gaseous BMe2(hfac), name: (hexafluoroacetylacetonato)dimethylborane / PBE0-D3(BJ)//ωB97X-D3(BJ) (remark: not checked against measurements) / vertical ionization potential 9.59 eV / IP_ad 8.84 eV / EA (vertical) 1.80 eV / EA (adiabatic) 2.31 eV / anion vertical detachment energy 2.77 eV